Simulation summary

Mg14YSn [Amm2, #38], Ag replacing Mg (Ag_Mg) (site 4 of 7), 1 out of 42; HSE06; substitutional energy: -0.35 eV
LiLa2FeO6 [R-3, #148], Sc replacing La (Sc_La), 1 out of 8; PBEsol (remark: not the ground state); substitutional energy: 1.33 eV
delafossite LaCuO2, Fe replacing Cu (Fe_Cu), 1 out of 8; optPBE-vdW; substitutional energy: 0.71 eV
Zr3NbC2N2 [P-6m2], Sb substituting for Nb, 1 in 4; HSE06; substitutional energy: 7.23 eV
BaIr2Sn2 [Cmme, #67], Al replacing Sn (Al_Sn) (4-fold site), 1 out of 12; PET-OMat-S (machine-learned potential); substitutional energy: -0.35 eV
L10 AuCu [P4/mmm], Be substituting for Cu, 1 in 16; r2SCAN+SOC (remark: doubtful: it includes the strain energy of another functional's geometry); substitutional energy: 0.07 eV
Zn3Al2Si3N8 [Pm, #6], O replacing N (O_N) (site 6 of 8), 1 out of 16; r2SCAN+D3(BJ)-ATM; substitutional energy: -0.79 eV
nickel trialuminide [Pnma, #62], Pt replacing Ni (Pt_Ni), 1 out of 8; HSE06; substitutional energy: -1.20 eV
MgVO3 [Cmcm], Na substituting for Mg, 1 in 6; HSE06 (remark: doubtful: it includes the strain energy of another functional's geometry); substitutional energy: 3.00 eV
Y6NiI10 [P-1, #2], Ti replacing Y (Ti_Y) (site 1 of 3), 1 out of 12; PBEsol; substitutional energy: 1.89 eV
Ba2WAlO6 [Fm-3m, #225], Ga replacing Al (Ga_Al), 1 out of 4; HSE06 (remark: doubtful: the cells may differ in a second way, such as a distortion that only some of them made, so their differences needn't come from the stated change); substitutional energy: 2.66 eV
La5In3O [Fmmm, #69], Zn replacing In (Zn_In) (9-fold site), 1 out of 12; HSE06; substitutional energy: 0.89 eV
TiNb2 [I4/mmm, #139], Ta replacing Ti (Ta_Ti), 1 out of 9; BEEF-vdW; substitutional energy: -0.12 eV
double perovskite Ba2YSbO6, La replacing Y (La_Y), 1 out of 4; r2SCAN; substitutional energy: 1.25 eV
BaMg8Al4 [I4/mmm, #139], Cd replacing Mg (Cd_Mg) (10-fold site), 1 out of 32; MS-PBEl (remark: doubtful: it includes the strain energy of another functional's geometry); substitutional energy: -0.25 eV
TiWCo4 [P-6m2, #187], Hf replacing Ti (Hf_Ti), 1 out of 6; r2SCAN; substitutional energy: -0.02 eV
Ti12NiAl3 [P4/mmm], Cd substituting for Al (site 2 of 2), 1 in 6; PET-MAD-S 1.6 (machine-learned potential); substitutional energy: 1.25 eV
lithium barium phosphate [Cc, #9], N replacing O (N_O) (site 2 of 4), 1 out of 24; r2SCAN; substitutional energy: 5.33 eV
HfZrAl4 [F-43m, #216], W replacing Zr (W_Zr), 1 out of 4; LDA (remark: doubtful: it includes the strain energy of another functional's geometry); substitutional energy: 2.17 eV
CaZrP2 [R-3m, #166], Sc replacing Zr (Sc_Zr), 1 out of 7; rev-vdW-DF2 (remark: doubtful: it includes the strain energy of another functional's geometry); substitutional energy: 0.27 eV
Ag9Ga2Sn [P4/mmm, #123], Pd replacing Ag (Pd_Ag) (site 2 of 4), 1 out of 18; LAK (remark: doubtful: it includes the strain energy of another functional's geometry); substitutional energy: -0.81 eV
Zr2NiSi2 [C2/m], Ge substituting for Si (4-fold site), 1 in 12; HSE06; substitutional energy: 0.35 eV
V5Se4 [I4/m, #87], Sb replacing vanadium (Sb_V) (12-fold site), 1 out of 15; PET-OMat-S (machine-learned potential); substitutional energy: 2.54 eV
BaSrTiSe4 [P2_1/m, #11], Zr replacing Ti (Zr_Ti), 1 out of 4; MACE-MPA-0 (machine-learned potential); substitutional energy: -0.18 eV